Q: What does DFT (PBEsol) give for a Ga atom occupying an In lattice site (GaIn) (next to 2 Ir) in orthorhombic BaIn4Ir in Pmma, no. 51 (1 in 16)?
A: The substitution energy is -0.42 eV.

Task: estimate the r2SCAN+rVV10 result for a Cr atom occupying a vanadium lattice site (Cr_V) in tetragonal BaP2V2 in I4/mmm, no. 139 (1 in 10).
Answer: substitution energy 0.84 eV

Task: estimate the PET-OMat-S (machine-learned potential) result for an I atom occupying a S lattice site (IS) in trigonal RbSTl in P3m1, no. 156 (1 in 9).
Answer: substitution energy -0.35 eV

Task: estimate the r2SCAN meta-GGA result for an Os atom occupying a Fe lattice site (OsFe) in cubic Al3BaFe in Pm-3m, no. 221 (1 in 7).
Answer: substitution energy -1.50 eV

Task: estimate the DFT-LDA result for a Ge atom occupying a Si lattice site (GeSi) in monoclinic AsS2SiY4 in P2/m, no. 10 (1 in 4) (remark: doubtful: it includes the strain energy of another functional's geometry).
Answer: substitution energy -0.34 eV

Task: estimate the PET-OMAD-S (machine-learned potential) result for Al substituting for Cd (3-fold site) in NaCd4As3 in R-3m (1 in 16).
Answer: substitution energy -0.39 eV

Q: What does HSE06 hybrid DFT give for Si substituting for P (site 2 of 5) in In5AlP5Sb in P3m1 (1 in 15) (remark: doubtful: it includes the strain energy of another functional's geometry)?
A: The substitution energy is 1.72 eV.

Q: What does HSE06 hybrid DFT give for a Mg atom occupying an Ag lattice site (MgAg) in tetragonal AgBa2Ge3Zn4 in P-4m2, no. 115 (1 in 4)?
A: The substitution energy is 0.03 eV.

Task: estimate the SOGGA result for a Ge atom occupying a Si lattice site (GeSi) in hexagonal Al2CaSi2 in P63/mmc, no. 194 (1 in 12) (remark: doubtful: it includes the strain energy of another functional's geometry).
Answer: substitution energy -0.24 eV

Task: estimate the DFT (PBEsol) result for a Zn atom occupying a Ga lattice site (ZnGa) (site 2 of 2) in orthorhombic Al2GaInSb4 in Amm2, no. 38 (1 in 4).
Answer: substitution energy 0.45 eV

Q: What does PET-OMat-S (machine-learned potential) give for Cl substituting for S (site 7 of 9) in Hf3Zr2S9Se in P3m1 (1 in 27) (remark: doubtful: it includes the strain energy of another functional's geometry)?
A: The substitution energy is -0.38 eV.

Q: What does r2SCAN meta-GGA give for an As atom occupying a Se lattice site (AsSe) in monoclinic AgSSeY in P21, no. 4 (1 in 8)?
A: The substitution energy is 2.26 eV.

Q: What does DFT (PBEsol) give for a N atom occupying an O lattice site (N_O) (site 4 of 4) in haradaite (O7Si2SrV) (1 in 28)?
A: The substitution energy is 3.20 eV.

Task: estimate the HSE06 hybrid DFT result for N substituting for O in La2Y2Ge2O in I4/mmm (1 in 5).
Answer: substitution energy 2.37 eV

Q: What does DFT (PBEsol) give for an Ag atom occupying a Ti lattice site (AgTi) in orthorhombic Al4TaTi in Cmcm, no. 63 (1 in 6)?
A: The substitution energy is 1.70 eV.

Q: What does HSE06 hybrid DFT give for a Hf atom occupying a W lattice site (HfW) in scheelite-type BaO4W (1 in 4) (remark: doubtful: it includes the strain energy of another functional's geometry)?
A: The substitution energy is 2.46 eV.